crystal  symmetry  system  theory  remark  result
Ge5C3  Cm  +1% biaxial strain in the (001) plane  HSE06 hybrid DFT  -  density of states within about 0.2 eV of the Fermi level 0.080 states/eV per atom; energy relative to the unstrained cell 2.154 meV/atom; mean in-plane stress, positive in tension 1.610 GPa
HfZrAsP  P63mc  -  r2SCAN meta-GGA  -  volume 19.1 Å³/atom
Cd3Zn3Te5Se  Cm  on the lattice of Pb3Zn3Te5Se  rVV10  without LO-TO splitting  highest zone-center phonon frequency 231 cm-1
Cs5K3S2Se2  Cm  -  HSE06 hybrid DFT  doubtful: it includes the strain energy of another functional's geometry  energy of mixing from Cs4SSe and K4SSe in the R-3m structure 27.09 meV/atom
CdN6  C2  -  DD-r2SCANH  -  calculated band gap 4.82 eV
ZrAuCu4  F-43m  -  r2SCAN+SOC  -  volume 13.8 Å³/atom
Li5HF4  R-3m  ε_biax = +3% in the (0001) plane  PET-MAD-S 1.6 (machine-learned potential)  -  energy relative to the unstrained cell 6.724 meV/atom; mean in-plane stress, positive in tension 4.255 GPa
PdSi  P4/nmm  -  GGA-PBEsol  -  density of states within about 0.2 eV of the Fermi level 0.246 states/eV per atom; mean Fermi velocity 7.034 10⁵ m/s
YZrAl6  P-6m2  -  GGA-PBEsol  -  density of states within about 0.2 eV of the Fermi level 0.236 states/eV per atom
Ca2MgTe3  Cc  -  MACE-MPA-0 (machine-learned potential)  -  formation energy -1.24 eV/atom
Ga2SSe2  Cm  -  SevenNet-0 (machine-learned potential)  without LO-TO splitting  highest zone-center phonon frequency 279 cm-1
KGaTe2  I4/mcm  -  PET-OMAD-S (machine-learned potential)  without LO-TO splitting  highest zone-center phonon frequency 216 cm-1
LuY2Cu  P4/mmm  -  r2SCAN meta-GGA  -  resistivity times mean free path, ρλ (in the basal plane) 10.32 10⁻¹⁶ Ω m²; resistivity times mean free path, ρλ (along c) 26.98 10⁻¹⁶ Ω m²
InGa3As2Sb2  Amm2  pressure: 2 GPa  optB88-vdW  -  volume 27.2 Å³/atom
LaMoO4  C2/c  -  MACE-MPA-0 (machine-learned potential)  -  bulk modulus 115 GPa
MgZn7Ge4  P-43m  -  WC  doubtful: the cell and its end members may not have kept one structure  energy of mixing from Mg2Ge and Zn2Ge in the Fm-3m structure 1.388 meV/atom